First-principles data

Calculations on missing O atom near the interface of a GeO$_2$ film on Ge(001) (0.4 Å from interface 1 in a-GeO$_2$, coordinated by 2 Ge) with HSE06 hybrid DFT (remark: one site in one model; one charge is only metastable; this method missed its lab check; includes rebonding) yield a vertical level above valence band of Ge (charge +1 to 0) of 0.57 eV, a relaxation energy after the vertical transition (charge +1 to 0) of 0.99 eV and a mass-weighted displacement ΔQ between the charge states (+1/0) of 21.6 amu^½ Å.
Calculations on Ge dangling-bond defect of the Ge_2O≡Ge type near the interface of SiO$_2$ on Ge(001) (0.6 Å on the germanium side of interface no. 1) with HSE06 hybrid DFT (remark: one site in one model; a metastable level; this method failed its lab check on Si and SiC) yield a vertical level above valence band of Ge (charge 0 to -1) of 0.55 eV, a relaxation energy after the vertical transition (charge 0 to -1) of 0.52 eV and a mass-weighted displacement ΔQ between the charge states (0/-1) of 4.9 amu^½ Å.